When a surface Mo atom (bonded to H and 10 Mo; 0.1 Å above the adsorbate-free surface's top heavy atom) beside intact adsorbed acetylacetone (enol) on bare Mo(110) (coverage 0.89 per nm²) is calculated with r2SCAN ΔSCF on r2SCAN+rVV10 geometries (remark: its lab check passed, but had no case like this), the EB(Mo 3d5/2) (EF = 0, calibrated to one experimental line) is 227.77 eV, the binding energy offset of the molybdenum 3d5/2 photoemission peak from the substrate's own peak is -0.12 eV, the Mo 3d5/2 XPS shift due to initial-state effects, measured from the substrate's own peak is 0.01 eV and the final-state contribution to the Mo 3d5/2 core-level shift relative to the substrate peak is -0.13 eV. We ran PBEsol ΔSCF on r2SCAN+rVV10 geometries on a Mo atom (in a molecule with no bond to the surface; bonded to 6 C) of intact adsorbed Mo(CO)6 on a-SiO2 with OH coverage of 4.1 nm⁻² (coverage 0.69 × 10¹⁴ cm⁻²) (remark: its lab check passed, but had no case like this; one small patch, and a learned potential made the glass; the surface is metastable, as it has a lower form; its calibration, in a metal, may not carry over; less sure for a transition metal in a compound) and found that its Mo 3d5/2 core-electron binding energy (CEBE) from the adsorbate-free substrate's vacuum level on a scale anchored to one measured line is 234.23 eV. When a Mo atom (in F5Mo; bonded to 5 F, and to Co of the surface) of the adsorbed product of the step MoF6 → MoF5* + F* on bare Co(0001) (coverage 1.19 per nm²) is calculated with r2SCAN ΔSCF on r2SCAN+rVV10 geometries (remark: its lab check passed, but had no case like this; its calibration, in a metal, may not carry over; the product may have lower forms; about the mean of a spin-split line; less sure for a transition metal in a compound), the EB(Mo 3d5/2) (EF = 0, calibrated to one experimental line) is 229.40 eV. When a Mo atom (in Cl3Mo; bonded to 3 Cl, and to 7 Al of the surface) of the adsorbed product of the step MoCl4* → MoCl3* + Cl* (earlier: MoCl5 dissociates at its bond to Cl) on clean (111) surface of aluminum (coverage 0.91 × 10¹⁴ cm⁻²) is calculated with RPBE ΔSCF on r2SCAN+rVV10 geometries (remark: its lab check passed, but had no case like this; its calibration, in a metal, may not carry over; the product may have lower forms; less sure for a transition metal in a compound), the EB(Mo 3d5/2) (EF = 0, calibrated to one experimental line) is 227.33 eV. We ran PBEsol ΔSCF on r2SCAN+rVV10 geometries on a Mo atom (bonded to 6 F, and to Ru of the surface) of intact adsorbed MoF6 on clean (0001) surface of ruthenium (coverage 0.99 × 10¹⁴ cm⁻²) (remark: its lab check passed, but had no case like this; its calibration, in a metal, may not carry over; at best metastable, as a reacted form is lower; less sure for a transition metal in a compound) and found that its EB(Mo 3d5/2) (EF = 0, calibrated to one experimental line) is 230.27 eV.